Hf(NO3)4 adsorbed on a full inhibitor layer of bis(dimethylamino)dimethylsilane (bound by SiMe2(NMe2)2 + H* → SiC4H12N* + C2H7N; 2.1 per nm²), less one molecule per cell, on amorphous SiO2 with 4.1 OH per nm² (1.45 nm² cell) was studied in r2SCAN+rVV10 (remark: one patch of a glass that a learned potential made; the reference layer relaxed to a lower form; the slab has a lower form), where its shortest oxygen–silicon distance, from the molecule to the surface equals 3.03 Å, its z(Hf, precursor) − z(top heavy atom, undisturbed layer) equals -0.7 Å and its net Bader charge of the adsorbed molecule equals -0.05 e.